According to r²SCAN, BaCu3PSe5 (space group No. 1) has an energy of formation of -0.65 eV/atom. At the r²SCAN level, the zinc scandium niobium nitride ZnScNb2N5 (space group No. 2) shows an energy of formation of -1.06 eV/atom. At the r²SCAN level, the lead nickel oxide Pb3Ni3O11 (space group No. 201) shows an energy of formation of -0.92 eV/atom. According to GGA-PBEsol, the Ti-Mo-Fe compound TiMo4Fe3 (space group No. 166) has an energy of formation of 0.05 eV/atom. According to r²SCAN, Cs4Sb2IBr2Cl9 (space group No. 119) has an energy of formation of -1.52 eV/atom. At the r²SCAN level, the silver titanium vanadium oxide AgTiVO5 (space group No. 31) shows an energy of formation of -2.35 eV/atom. According to r²SCAN+U, the barium manganese tantalum oxide BaMnTaO5 (space group No. 123) has an energy of formation of -2.71 eV/atom. At the r²SCAN level, K2Ba2Fe3Ru5As4P4 (space group Cmm2) (no spin) shows an energy of formation of -0.64 eV/atom.